Calculated properties

[HSE06] polar orthorhombic (Pca21) Hf0.25Zr0.75O2 with Ce on 6.25% of the cation sites, stress-free, one quasi-random Zr23Hf7Ce2O64 cell, single domain, axis 1 the long one and 3 along the polarization as counted from fluorite (remark: not checked against measurements): piezoelectric coefficient e33 = -1.45 C/m², piezoelectric coefficient e31 = -1.96 C/m², piezoelectric coefficient e32 = -1.74 C/m², piezoelectric coefficient e15 = -0.29 C/m², piezoelectric coefficient e24 = 0.61 C/m²
[HSE06 on r2SCAN geometries] single interstitial Mo atom in a-Zn₂SiO₄, mean over the most stable site of each cell (remark: not checked against measurements; a learned potential made the glass; charge or spin leaves the guest in some cells; an electronic state is unsure): (+/0) charge transition level above the VBM = 3.73 eV
[LDA on rescaled PBEsol geometries] MoSi₂, [11̄1] step on the (110) surface, C11b structure, unreconstructed, one layer high, from the vicinal (3 2 -1) surface with terraces 9.8 Å wide, third lowest-energy edge termination in PBEsol at midway chemical potentials, whose least coordinated atom is Mo with 5 neighbours, with 1 fewer Si atom per period than the crystal and its terraces would have (remark: such dipoles came out smaller than the few measured ones): electric dipole moment of one repeat length of step (positive for work function change ΔΦ < 0) = 0.385 D
[LAK] CaGaN (P4/nmm), r2SCAN structure: resistivity–mean free path product for transport along a, constant-λ approximation = 17.7 ×10⁻¹⁶ Ω m², ρ₀λ product along c (constant mean free path approximation) = 122 ×10⁻¹⁶ Ω m², constant-mean-free-path ρλ (harmonic mean over the three principal axes) = 24.8 ×10⁻¹⁶ Ω m²
[HISS] F on O's site in amorphous In2O3, at an O site originally bonded to In at 2.12 Å, In at 2.15 Å, In at 2.17 Å, In at 2.47 Å (remark: a learned potential made the glass; not checked against measurements; one site in one model): ΔE for filling V_O with ½F₂ (q = 0 → +1, EF = E_CBM, negative if favorable) = -4.86 eV, ΔE for filling V_O with ½F₂ (q = +2 → +1, EF = E_CBM, negative if favorable) = -4.68 eV
[ωB97M-V//PBE0-D3(BJ)] gas-phase reaction GaMe2(CF3) → GaMe2 + CF3 (remark: not checked against measurements): bond dissociation enthalpy (BDE) at 298 K = 325.1 kJ mol⁻¹, ΔG (298 K, 1 bar) = 280 kJ mol⁻¹, ΔG (500 K, 1 bar) = 247 kJ mol⁻¹, ΔG (700 K, 1 bar) = 215 kJ mol⁻¹
[RPBE] 2H-MoS₂ (P6₃/mmc), defect pair of an O-for-S substitution and a H interstitial defect (O_S–Hᵢ), 2H polytype, at the measured lattice, charge +1, C3v symmetry, local vibrational mode: the 3rd highest of 3: mode frequency (harmonic) = 497 cm-1
[B3LYP-D4/C-PCM] first intermediate in the aqueous cleavage of the Ge-N bond of Ge(OH)3-NH2 (a cluster model of the oxidised surface of a nitride of Ge) by acid hydrolysis with H3O⁺, 3 further explicit waters, etchant at 1 mol/L, associative path; at this point: adduct: Ge–N distance to the leaving group = 2.018 angstrom